formula	space group	method	vibrational free energy F_vib at T = 50 K [meV per atom]	vibrational free energy F_vib at T = 100 K [meV per atom]	vibrational free energy F_vib at T = 200 K [meV per atom]	vibrational free energy F_vib at T = 298 K [meV per atom]	vibrational free energy F_vib at T = 600 K [meV per atom]	vibrational free energy F_vib at T = 1000 K [meV per atom]
Ba6TeS5	C2/m	r²SCAN+rVV10	22	16	-10	-47	-206	-476
AlF3 (aluminum trifluoride)	Im-3	DFT (r2SCAN)	72	71	64	50	-27	-184
Rb2Pt(IO3)6	R-3	DFT (r2SCAN)	61	58	44	22	-82	-276
CsAuS3	C2/c	r²SCAN+rVV10	29	22	-5	-42	-199	-466
Rb2Co3S4	Ibam	DFT (r2SCAN)	32	27	7	-24	-161	-402
LaAgSb2	P4/nmm	r²SCAN+rVV10	18	11	-18	-58	-227	-512
β-cobalt sulphate	-	r²SCAN+U	92	91	83	69	-6	-156
RhSbS	Pca21	DFT (r2SCAN)	40	37	24	0.0	-115	-325
ZnMoF6	R-3	r²SCAN+U	49	47	33	11	-97	-297
NaI3O8	P-4	DFT (r2SCAN)	61	58	44	22	-82	-275
La4Rh3	I-43d	DFT (r2SCAN)	13	3	-32	-79	-269	-580
MgZn3Te4	I-42m	r²SCAN+rVV10	24	18	-7	-43	-198	-463
SrCo3(P2O7)2	P21/c	r²SCAN+U	90	88	81	67	-8	-159
orthorhombic cesium perrhenate	-	DFT (r2SCAN)	61	54	32	2	-128	-354
DyWO4Cl	C2/m	DFT (r2SCAN)	61	58	44	21	-85	-282
Sc4Ir7Ge6	Im-3m	DFT (r2SCAN)	31	28	9	-20	-152	-387
Ca2P2Se6	P21/c	DFT (r2SCAN)	33	29	7	-24	-163	-405
Rb2CaH4	I4/mmm	DFT (r2SCAN)	80	76	61	40	-60	-244
CuSc2B4O10	P21/c	DFT (r2SCAN)	106	106	102	93	38	-85
In4Sn3O12	P1	DFT (r2SCAN)	64	63	53	36	-52	-225
γ-gallium(II) selenide	R3m	r²SCAN+rVV10	30	25	5	-26	-165	-409
HoScS3	Pnma	DFT (r2SCAN)	38	34	18	-8	-131	-352
Ba2GeO4 (barium orthogermanate)	P21/c	DFT (r2SCAN)	53	49	34	9	-104	-311
HgCdTe2	Pnma	r²SCAN+rVV10	13	1	-37	-87	-284	-607